{"compound": "K2Te3", "space_group": "Pnma, no. 62", "system": "Bi dopant on a Te site (6-fold site), 1/24 substitution", "method": "DFT (r2SCAN)", "substitution energy [eV]": 0.30}